Computed values

Formula	Case	Theory	Magnetic moment within the MoF2's atomic spheres (at 161.02 fs) [μB]	Magnetic moment within the MoF2's atomic spheres (at 203.51 fs) [μB]
initially clean Mo(110) with 4.8 F atoms added per nm²	recoil ejection of MoF2 from the surface, kick along the outward normal to the group MoF2 as a whole with ligands that it shared with its neighbours, which has 10 Mo-Mo and 4 F-Mo bonds to the surface and whose Mo lies 1.37 Å below the highest atom, 0.84 nm² cell at 0 K, one trajectory after a recoil of 10.04 eV	r²SCAN molecular dynamics	3.20	3.36